DFT results

Compound	Symmetry	Case	Functional	Remark	Result	measured
tetragonal BaTiO3	-	at 7.5 GPa	rigid-ion Morse (force field)	doubtful	lowest optical phonon at the zone centre (negative if imaginary) 204.2 cm⁻¹	-
As4 S3 Se3	Cm	-	PBE0@PBE	-	computed smallest direct gap 1.884 eV	-
Mg2ZnO3	C2/m	-	DFT (PBEsol)	-	shortest distance from Zn to its first shell of neighbours 2.132 Å; longest distance from Zn to its first shell of neighbours 2.134 Å	-
Ag1 Hf1 Mg1 Tl1	F-43m	-	DFT (PBEsol)	without LO-TO splitting	highest zone-center phonon frequency 240 cm-1	-
CrSnF6	R-3	-	DFT (PBE)	-	net magnetic moment 0.46 μB/atom	-
Ba1 O6 Pb1 Ti2	Amm2	+0.75% biaxial strain in the (001) plane	DFT (PBE)	-	volume 13.3 Å³/atom	-
Al5 Pt1 W2	P4/mmm	on the lattice of W2NiAl5	DFT-LDA	-	computed band gap 0.00 eV	-
Ga1 Nb1 O4	P2/m	-	PBE+D3(BJ)	-	computed band gap 2.44 eV	-
Ge3Si2	R3m	+3% biaxial strain in the (100) plane	HSE06 hybrid DFT	doubtful: the step to a band edge, which was taken from another method's bands, may not hold here	computed smallest direct gap 0.907 eV	-
Mn1 Mo1 N2	P6_3/mmc	-	DFT (PBEsol)	doubtful	spin polarisation near the Fermi level -9.51 %	-
Mo3 Re1 S5 Se3	Pm	+2% uniaxial strain along [010]	DFT (PBE)	-	computed band gap 0.00 eV	-
As1 Ga3 Sb2	I-4m2	-	r2SCAN meta-GGA	-	lowest optical phonon at the zone centre (negative if imaginary) 49.17 cm⁻¹	-
stannite Cu2ZnGeSe4	I-42m	+3% biaxial strain in the (001) plane	DFT (PBE)	-	computed band gap 0.00 eV	unstrained Cu2ZnGeSe4 (phase not stated): band gap 1.6 eV (direct)
N2 Nb1 Zr1	P-6m2	+4.5% uniaxial strain along [11-20]	PET-OMat-S (machine-learned potential)	without LO-TO splitting	highest zone-center phonon frequency 628 cm-1	-
Ag1 Cd1 Cu1	Imma	-1.5% uniaxial strain along [001]	DFT (PBEsol)	-	lattice constant a 4.990 Å; lattice constant b 5.566 Å; lattice constant c 7.085 Å; density 9.582 g/cm³; mean distance to the nearest neighbour 2.652 Å; shortest distance from Ag to its first shell of neighbours 2.575 Å	-
HgMg2STe2	P3m1	-	HSE06 hybrid DFT	-	computed smallest direct gap 0.983 eV	-